Compound & Case & Method & Substitution energy [eV] \\
\hline
X1-La₂SiO₅ & Lu(La) defect (8-fold site), 1 in 8 & DFT-PBEsol & 0.6 \\